Computed values

At the HISS+SOC level, the In<sub>2</sub>Ga<sub>4</sub>As<sub>3</sub>Sb<sub>3</sub> (10-10) surface [P31m, No. 157] (6.4 Å film) shows an electron affinity of 4.25 eV.

According to r2SCAN+D3(BJ), a 2D sheet of Pd<sub>3</sub>NiSe<sub>8</sub> [C2/m, No. 12] (1 layer) has an electron affinity of 4.93 eV.

According to HSE06@PBE, a sheet of BiSbSe2Te [R3m] (1 layer) has an electron affinity of 4.51 eV.

When AlSb (zincblende, F-43m) is measured, the electron affinity is 3.65 eV. At the r2SCAN level, a (100) slab of AlSb (aluminum antimonide) [P4<sub>2</sub>/mnm, No. 136] (11.2 Å film) shows an electron affinity of 4.66 eV.

According to r2SCAN+D3(BJ)-ATM, the La<sub>2</sub>PdO<sub>2</sub> (100) surface [I4/mmm, No. 139] (3.9 Å film) has an electron affinity of 2.25 eV.

At the HISS level, the (110) surface of Pb4SnSeTe4 [I4mm] (12.7 Å film) shows an electron affinity of 3.44 eV.

According to HSE06, the NiGeO<sub>3</sub> (0001) surface [R-3, No. 148] (4.5 Å film) has an electron affinity of 2.21 eV.

At the rVV10 level, a 2D sheet of ZrP<sub>2</sub>O<sub>6</sub>F<sub>2</sub> [P-3m1, No. 164] (3 layers) shows an electron affinity of 3.95 eV.

According to TASK, the LaAuSn (110) surface [F-43m, No. 216] (9.7 Å film) has an electron affinity of 2.69 eV.

At the r2SCAN+rVV10 level, the (110) surface of Al2SbBi [I-42d] (4.4 Å film) shows an electron affinity of 3.60 eV.

At the PBEsol level, the ordered Mg<sub>0.4</sub>Zn<sub>0.6</sub>S<sub>0.2</sub>Se<sub>0.8</sub> (010) surface [Imm2, No. 44] (8.1 Å film) shows an electron affinity of 3.78 eV.

At the TASK level, a (110) slab of GaNbO<sub>4</sub> (gallium niobate) [Pnc2, No. 30] (8.5 Å film) shows an electron affinity of 4.43 eV.

At the PBEsol level, the (100) surface of KNa4I5 [Immm] (4.6 Å film) shows an electron affinity of 2.18 eV.

According to HSE06, the (010) surface of Gd2Si2O7 [P21/c] (16.5 Å film) has an electron affinity of 1.74 eV.

At the PBEsol level, the InAl<sub>2</sub>Sb<sub>3</sub> (010) surface [Cc, No. 9] (13.3 Å film) shows an electron affinity of 4.09 eV.

At the HISS level, the TiVO<sub>4</sub> (001) surface [P2<sub>1</sub>/m, No. 11] (17.9 Å film) shows an electron affinity of 3.46 eV.

According to r2SCAN+D3(BJ)-ATM, the ordered Ba<sub>2</sub>Si<sub>0.5</sub>Ge<sub>0.5</sub> (11-20) surface [R-3m, No. 166] (11.1 Å film) has an electron affinity of 2.20 eV.

At the vdW-DF-C09 level, the Li<sub>2</sub>TlCl<sub>3</sub> (010) surface [Immm, No. 71] (12.8 Å film) shows an electron affinity of 2.74 eV.

According to HSE12, the (11-20) surface of SrCuBi [P63/mmc] (4.6 Å film) has an electron affinity of 2.61 eV.

At the PBEsol level, the MgCd<sub>2</sub>S<sub>3</sub> (10-10) surface [P-3m1, No. 164] (13.1 Å film) shows an electron affinity of 5.35 eV.

According to HISS, the NiTaO<sub>4</sub> (100) surface [I4<sub>1</sub>md, No. 109] (9.8 Å film) has an electron affinity of 7.22 eV.

At the PBEsol level, the CsAuSe<sub>2</sub>S (001) surface [C2/c, No. 15] (7.0 Å film) shows an electron affinity of 3.32 eV.

At the r2SCAN level, the Ag<sub>3</sub>TeSe<sub>4</sub> (110) surface [Pmn2<sub>1</sub>, No. 31] (11.0 Å film) shows an electron affinity of 5.16 eV.

At the HSE06 level, the Ag<sub>2</sub>PbMnCl<sub>6</sub> (10-10) surface [R-3, No. 148] (7.7 Å film) shows an electron affinity of 3.21 eV.

At the r2SCAN+D3(BJ) level, the NaBH<sub>3</sub> (010) surface [P-1, No. 2] (12.7 Å film) shows an electron affinity of 0.37 eV.

According to r2SCAN, the HgGeSe (010) surface [P2<sub>1</sub>/m, No. 11] (4.0 Å film) has an electron affinity of 4.03 eV.

At the HISS level, the Li<sub>2</sub>CaBr<sub>4</sub> (110) surface [C2/m, No. 12] (4.0 Å film) shows an electron affinity of 2.21 eV.

According to HSE06, a (101) slab of Y<sub>2</sub>Ti<sub>2</sub>O<sub>5</sub>S<sub>2</sub> (YTOS) [I4/mmm, No. 139] (11.1 Å film) has an electron affinity of 3.23 eV.

According to HSE12, the (101) surface of Cs2SnBr4I2 [I4/mmm] (12.8 Å film) has an electron affinity of 4.35 eV.

At the PBEsol level, the PbSn<sub>5</sub>Se<sub>6</sub> (010) surface [C2/m, No. 12] (12.7 Å film) shows an electron affinity of 4.16 eV.

According to HSE06, the ordered Mg<sub>0.2</sub>Zn<sub>0.8</sub>S<sub>0.6</sub>Te<sub>0.4</sub> (11-20) surface [R3m, No. 160] (8.0 Å film) has an electron affinity of 3.19 eV.

According to PBEsol, the (11-20) surface of Y3ScC2Se2 [P3m1] (5.5 Å film) has an electron affinity of 3.28 eV.